Computed values

r2SCAN predicts that the (01-18) surface of Zr3B4N in R-3m has a work function of 3.70 eV.

PBEsol predicts that a (11-20)-oriented TiFe₈Ru₂Si₉ surface in R-3m, #166 (spin-unpolarized) has a work function of 4.93 eV.

r2SCAN gives a (211)-oriented V₆IrSi surface in Pm-3, #200 a work function of 4.26 eV.

r2SCAN gives a (112)-oriented TaNiGe surface in Pnma, #62 (spin-unpolarized) a work function of 4.76 eV.

r²SCAN+rVV10 predicts that a (001) slab of wilkmanite (trinickel tetraselenide) has a work function of 5.60 eV.

r2SCAN gives a (221)-oriented B2 CaPd surface a work function of 3.02 eV.

r²SCAN+rVV10 gives a (11-21)-oriented HgGa₂ surface in P-3m1, #164 a work function of 4.30 eV.

r2SCAN predicts that a (201)-oriented Zr₃S₄ surface in Cmmm, #65 has a work function of 3.58 eV.

r2SCAN predicts that a (10-11)-oriented Os₂TiAl surface in P6₃/mmc, #194 has a work function of 4.19 eV.

r²SCAN+rVV10 gives a (112)-oriented BaGa₄ surface in I4/mmm, #139 a work function of 3.57 eV.

r2SCAN gives a (110)-oriented LaRuB₄ surface in Pbam, #55 a work function of 2.69 eV.

r2SCAN gives a (110)-oriented FeNi₃B₂ surface in Fmm2, #42 a work function of 4.57 eV.

r²SCAN+rVV10 predicts that a (0001)-oriented Bi2Te3-type indium sesquitelluride surface in R-3m, #166 has a work function of 5.54 eV.

r2SCAN predicts that a (211)-oriented Zr₆RuOs₂ surface in I4/mcm, #140 has a work function of 3.62 eV.

r2SCAN gives a (331)-oriented Cr₃Ga surface in Fm-3m, #225 a work function of 4.34 eV.

r2SCAN gives a (100)-oriented half-Heusler ZrNiBi surface (spin-unpolarized) a work function of 3.95 eV.

PBEsol gives a (321)-oriented Ac₂MgIn surface in Fm-3m, #225 a work function of 3.10 eV.

r2SCAN gives a (001)-oriented BiSc₂O₂ surface in I4/mmm, #139 a work function of 5.29 eV.

r2SCAN predicts that a (11-20)-oriented corundum-type divanadium trioxide surface has a work function of 4.30 eV. In experiments on V2O3 (R-3c), the work function is 4.9 eV (photoemission spectroscopy).

r²SCAN+rVV10 gives a (0001)-oriented TiSiTe surface in P-3m1, #164 a work function of 5.28 eV.

r2SCAN gives a (10-11)-oriented Ti₆ON surface in P-31c, #163 a work function of 3.22 eV.

r2SCAN gives a (100)-oriented triiron silicide surface in Pm-3n, #223 a work function of 3.88 eV.

r²SCAN+rVV10 predicts that a (110)-oriented YSc₄O surface in Cmcm, #63 has a work function of 2.99 eV.

r²SCAN+rVV10 predicts that a (212)-oriented TbPbSn₂ surface in P4/mmm, #123 has a work function of 3.87 eV.

r2SCAN gives a (010)-oriented ε1-tricopper germanide surface in Pmmn, #59 a work function of 4.83 eV. In the lab, Cu3Ge (ε1, orthorhombic, Pmmn) shows a work function of 4.47 eV (film, epitaxial on c-plane sapphire, average, calibrated against HOPG, KPFM).

r2SCAN gives the (001) surface of BaOsIrB2 in I-4m2 a work function of 1.92 eV.

r²SCAN+rVV10 gives the (100) surface of Nb5SiSb2 in Cmcm a work function of 4.50 eV.

r2SCAN predicts that the (110) surface of AgCuO2 in P21/c has a work function of 5.34 eV.

r2SCAN predicts that a (11-23)-oriented Sc₃ON surface in R-3, #148 has a work function of 3.34 eV.

r2SCAN predicts that a (131)-oriented TiAl₅ surface in Cmmm, #65 has a work function of 4.17 eV.

r²SCAN+rVV10 gives a (010)-oriented Sc₃GeTe₂ surface in Immm, #71 a work function of 3.44 eV.

r2SCAN predicts that a (331)-oriented Co₂BeSi surface in Fm-3m, #225 has a work function of 4.75 eV.